compound	space group	method	total magnetic moment per atom [μB/atom]
ScPd2Bi	I4/mmm	r2SCAN+rVV10	0.00